Calculated properties

When a substrate-free HfO₂ film with a thickness of 8 cation layers, cut parallel to the (101) plane of the polar Pca21 crystal (c as the polar axis, 1 O removed from each side per 36 Å² cell, 2 Cl added for every O removed) is calculated with r2SCAN+rVV10 (remark: not checked against measurements; it may have no barrier to the lower form; only metastable), the mean bond length of Cl bound to 1 cation (at the polarization's positive face) is 2.36 Å, the mean Bader charge of Cl bound to 1 cation (at the polarization's positive face) is -0.63 e, the mean bond length of Cl bound to 2 cations (at the polarization's positive face) is 2.61 Å, the mean Bader charge of Cl bound to 2 cations (at the polarization's positive face) is -0.68 e, the mean bond length of O bound to 2 cations (at the polarization's positive face) is 1.95 Å and the mean Bader charge of O bound to 2 cations (at the polarization's positive face) is -1.20 e.